crystal & symmetry & system & method & remark & result \\
\hline
4H-SiC & - & F interstitial paired with a Si antisite on the C site (F_i–Si_C), on the quasi-cubic site of C, net spin 1 μB at charge +2 and 0 μB at charge +1, in a metastable form at charge +2 & r2SCAN & one charge is never the lowest (negative U); one charge would lose its carrier to a band; such barriers missed their lab check, and real ones can be far lower & classical hole capture barrier at charge +1 from the configuration coordinate diagram 0.17 eV; Marcus barrier for hole capture in charge state +1 0.16 eV \\
amorphous form of In2O3 & - & O atom (bonded to 4 In; 3.92 Å from the defect) at an O vacancy with one H 2.8 Å away (charge -1; as H on metal; the missing O was bonded to 4 In; the metals nearest to the vacant site are In at 1.8 Å, In at 2.1 Å, In at 2.1 Å, In at 2.6 Å and In at 3.7 Å) & r2SCAN & not checked against measurements; a learned potential made the glass; it may ionize in a larger cell; metals trap two of the electrons, and in HSE06 such forms are almost never as stable as charge +1; without the cell's charged background, about 0.2 eV higher per unit of positive charge; with the core hole its sign may differ & initial-state chemical shift of the O 1s binding energy from its mean in the defect-free film -0.08 eV; O 1s BE shift (initial state only, same atom, defective minus pristine) 0.14 eV \\
vacant O site near the boundary between non-crystalline La2O3 and non-crystalline SiO2 & - & 5.8 Å into the amorphous La2O3 from interface 2, at a site bonded to 3 La, Fermi level at the VBM of amorphous La2O3, against O2 molecules & HISS & one site in one model; not checked against measurements & E^f (q = +1) 1.36 eV; E^f (q = 0) 6.17 eV \\
Cr at the coincidence interface of Cu(111) with Ta-terminated WC-type TaN(0001) & - & one solute atom per 0.66 nm², matched at 4:3 surface cells, rotated by 30°, TaN strained by -0.6% and -0.6% & PBEsol & not checked against measurements; an idealized interface, with no sites tried inside the TaN & solute binding energy at the most stable site relative to a substitutional site in bulk Cu, negative if bound -0.27 eV \\
a 4-atom Mn cluster on bare β-Si3N4(0001) & - & lowest flat-lying form & r²SCAN+rVV10 & its magnetic state differs between methods; the surface is metastable, as it has a lower form; the flat form isn't level & shortest intracluster Mn–Mn distance 2.73 angstrom; shortest distance to a surface N atom 1.94 angstrom; net Bader charge of the cluster 2.98 e; ms of the cluster (Hirshfeld, net) 9.4 μ_B; cluster adhesion energy referenced to the unrelaxed gas-phase cluster in its supported shape (positive means bound) 13.32 eV \\
Si(OH)3-SiH2SiH3 silicon model cluster at the second transition state of aqueous H2O2 oxidation of its Si-Si bond & - & 3 further explicit waters, etchant at 1 mol/L, multistep oxidation; at this point: Si-O forms, Si-Si breaks, O-O breaks and H transfer & B3LYP-D4/C-PCM & - & Si-Si bond distance (bond to the leaving group) 2.479 angstrom; modulus of the imaginary frequency ωi 502 cm^-1 \\
wurtzite ZnO & - & H interstitial paired with a N-for-O substitution (H_i–N_O), net spin 1 μB at charge +1 and 0 μB at charge 0, in a metastable form at charge +1 & HISS & - & generalized coordinate change ΔQ, charge states +1/0 6.43 amu^½ Å; max. atomic displacement, +1/0 1.02 angstrom \\
PtAl2 & Fm-3m & Si migration by the vacancy mechanism, on Al's site, paired with a vacancy of Al & PBEsol on r²SCAN geometries & not checked against measurements & solute–vacancy binding enthalpy at 0 K (positive when the pair is bound) 0.13 eV \\
amorphous InGaZnO4 surface with 6.9 OH groups per square nanometer & - & reaction O-H* + SiH2Cl2 → O-SiH2Cl* + HCl (first ligand exchange), 1.16 nm² cell & transition-state theory on r²SCAN+rVV10 & this method missed its lab check on barriers; a higher saddle may lie on the way; one patch of a glass that a learned potential made & log10(r/s⁻¹) per free site from the gas at 1 Torr and 200 °C 4.1; log10(r/s⁻¹) per free site from the gas at 1 Torr and 300 °C 3.6; log10(r/s⁻¹) per free site from the gas at 1 Torr and 400 °C 3.3; log10 of the rate constant (s⁻¹) for reaction from the adsorbed state at 100 °C 3.7; log10 of the rate constant (s⁻¹) for reaction from the adsorbed state at 200 °C 5.7; log10 of the rate constant (s⁻¹) for reaction from the adsorbed state at 300 °C 7.1 \\
aqueous cleavage of the B-O bond of [BF3-OH]⁻ by HF with H3O⁺ & - & 3 further explicit waters, etchant at 1 mol/L, its parts already together, direct path with no adduct & LC-ωPBE-D3(BJ)/SMD//B3LYP-D4 & this method missed its lab check & Gibbs free energy of the reactant complex relative to the separated reactants at 25 °C -0.4 kJ mol⁻¹ \\
sapphire (Al2O3) & - & Mg-for-Al substitution paired with a Ga-for-Al substitution (MgAl–GaAl), charge +1, spin 1, about C1 symmetry, nucleus: Al with 6 O at 1.82 to 1.99 Å, 6.59 Å from the atom with the most spin & DD-PBE0 on HSE06 geometries & the isotropic part lacks core polarization & isotropic hyperfine parameter a for ²⁷Al -12.2 MHz; b(²⁷Al) = (A∥ − A_iso)/2 0.48 MHz \\
antiferrodistortive SrTiO3 & - & Au-for-Ti substitution (AuTi), net spin 1 μB at charge -2 and 0 μB at charge -3 & r2SCAN & one charge is never the lowest (negative U); a lower electronic state was found; one vibration describes it poorly; depends on the cell's size; may include a distortion of the host itself; such barriers missed their lab check, and real ones can be far lower & height of the crossing point above the initial-state minimum in the configuration coordinate diagram, electron capture at q = -2 0.53 eV; non-radiative electron-capture barrier by Marcus theory, starting from charge state -2 0.12 eV; classical hole capture barrier at charge -3 from the configuration coordinate diagram 0.07 eV; Marcus barrier for hole capture in charge state -3 0.02 eV \\
diffusion of the pair of substitutional F and a vacancy on N sites in bulk rock-salt TiN & - & - & PBEsol & not checked against measurements & migration activation energy 2.91 eV \\
Ge dangling bond backed by Si_2Ge, with added F, in the interface region of SiO2 on a strain-relaxed Si0.75Ge0.25(001) substrate & - & 0.9 Å into the Si0.75Ge0.25 from interface 1 & HSE06 & one site in one model; the site was built around H, so may be tight; a lower structure may be missing; the passivant doesn't stay bonded at the defect; the defect moves or rebonds away from this site; not checked against measurements & energy released on binding a free F atom, with the defect in charge state -1 both before and after 3.59 eV \\
amorphous In-Ga oxide (In:Ga = 1:1) & - & O atom (bonded to 1 In and 2 Ga; 3.83 Å from the defect) at an O vacancy (charge +2; the missing O was bonded to 1 In and 3 Ga; nearest metals Ga at 2.2 Å, Ga at 2.3 Å, Ga at 2.3 Å, In at 2.7 Å and Ga at 3.0 Å) & HSE06 on r²SCAN geometries & such values missed their lab check; a learned potential made the glass; the sign means little, as η is near 1 & electric quadrupole coupling constant C_Q of the O-17 nucleus 4.99 MHz \\
the third transition state in the aqueous oxidation of the Si-Sb bond of SiH2(OH)-SbH2 (a cluster model of antimony-doped silicon) by H2O2 with NH3 & - & 3 further explicit waters, etchant at 1 mol/L, its parts already together, multistep oxidation; at this point: Sb-O forms, O-O breaks and H transfer & B3LYP-D4/C-PCM & - & silicon–antimony separation along the bond to the leaving group 3.420 angstrom; modulus of the imaginary frequency ωi 132 cm^-1 \\
tetragonal NbP (niobium phosphide) & I41md & unsupported (112) film with a thickness of 0.66 nm, made, 6 atomic layers, unlike faces with the top one Nb-terminated, with 3.4 N atoms/nm² adsorbed in an ordered layer on the top face, 300 K, current along [1-10] & r2SCAN & not checked against measurements; magnetic here, unlike the bulk, perhaps spuriously; functionals differ widely on its moments & ballistic Landauer conductance per unit width at μ − EF = -0.2 eV 1.34 G₀/nm; ballistic Landauer conductance per unit width at μ − EF = -0.1 eV 1.67 G₀/nm; ballistic Landauer conductance per unit width at μ − EF = +0.1 eV 2.58 G₀/nm; ballistic Landauer conductance per unit width at μ − EF = +0.2 eV 3.12 G₀/nm \\
amorphous In-Zn oxide (In:Zn = 2:1) & - & O atom (bonded to 2 In and 1 Zn at 1.98 to 2.24 Å), defect-free, quenched sample 3 & LAK on r²SCAN geometries & such values missed their lab check; a learned potential made the glass & electric quadrupole coupling constant C_Q of the O-17 nucleus 2.67 MHz \\
orthorhombic NiSi (nickel silicide) & Pnma & unsupported (010) film with a thickness of 0.67 nm, made, 4 atomic layers, with 3.5 Cl atoms/nm² adsorbed in an ordered layer on the top face & PBEsol on rescaled r²SCAN geometries & this method missed its lab check on elements' work functions & work function Φ averaged over both faces 4.99 eV \\
SiH2Cl2/TaSi2(10-12) (Si-terminated, Si precoverage 11.8 nm⁻²) & - & 1.53 nm² cell & r²SCAN+rVV10//rev-vdW-DF2 & the same calculation in rev-vdW-DF2 missed its lab check on clean surfaces & Ead (negative = bound) -0.48 eV \\
interstitial H in amorphous In-Ga-Sn-Zn oxide (In:Ga:Sn:Zn = 2:1:1:2) & - & 145-atom sample no. 5 & HISS + transition-state theory with r²SCAN prefactors & a learned potential made the glass; the activation energy is too high, to judge by measurements on In-Ga-Zn oxides & diffusion activation energy of the defect (charge state +1, 100–400 °C) 1.53 eV; common logarithm of the pre-exponential diffusion constant D₀ in cm² s⁻¹, charge state +1, 100 to 400 °C -0.4 \\
GaN(10-10), with one OH on each top Ga and one H on each top N, after adsorbing 2.0 HF per nm² & - & 0.99 nm² cell & rev-vdW-DF2//r²SCAN+rVV10 & a rebuilt layer, which a real surface needn't reach & shift of the vacuum level from the unmodified surface, relative to the potential deep in the slab -0.36 eV \\
cubic RuSi (ruthenium silicide) & Pm-3m & diffusion of interstitial Re & r2SCAN & - & Bader charge on Re at the saddle point -0.92 e; magnetic moment of Re at the transition state 0 μ_B; relaxation volume at the saddle point 31.5 Å^3; shortest Re-Si interatomic distance at the saddle point 2.19 angstrom; shortest Re-Ru interatomic distance at the saddle point 2.26 angstrom \\
wurtzite AlN & P63mc & S on N's site next to Zn on Al's site, charge +1, spin 1/2, about Cs symmetry, nucleus: Zn with 3 N at 1.91 to 2.14 Å and 1 S at 2.23 Å, part of the defect, 2.14 Å from the atom with the most spin & PBEsol on HSE06 geometries & the isotropic part lacks core polarization & ⁶⁷Zn Fermi contact parameter a -20.0 MHz; ⁶⁷Zn anisotropic hyperfine constant b (A∥ = a + 2b) 7.59 MHz \\